| formula | system | functional | remark | result |
|---|---|---|---|---|
| F-modified a-HfO₂ (O → 2 F, 7.5 per nm²), initially bare | recoil ejection of HfF from the surface, whole HfF group kicked along the outward surface normal, 6 Hf–F bonds to the surface, group's Hf atom 1.82 Å below the topmost atom, 1.19 nm² cell, 0 K | r2SCAN molecular dynamics | not checked against measurements; may be off, as the trajectory didn't conserve energy well; a learned potential made the glass; the threshold for a recoil of one of its atoms alone could be quite different | recoil threshold E_th, Hf removed as HfF₄ 8.35 eV |
| clean Cu(111) + 4.6 O/nm² | recoil ejection of Cu from the surface, Cu kicked along the outward surface normal, bonded to the surface by 9 Cu-Cu and 1 Cu-O bonds, 1.10 Å beneath the topmost atom, 0.66 nm² supercell, T = 0 K | r2SCAN molecular dynamics | this method missed its lab check on differences between elements' cohesive energies; it probably has to squeeze past another atom | recoil ejection threshold 6.79 eV; ratio of threshold recoil energy to frozen-atom removal energy 1.31 |